Simulation summary

rhombohedral VSn2Se6 in R-3, No. 148 by rev-vdW-DF2 => theoretical bandgap 0.00 eV
monoclinic Zn2In4Se7S in Pm, No. 6 by r2SCANh => theoretical bandgap 0.56 eV